Calculated properties

## Tl₂Nb₄O₁₁ (space group C2)
HSE06 hybrid DFT results
calculated direct gap Eg^dir: 3.03 eV
calculated energy gap including spin-orbit interaction: 2.98 eV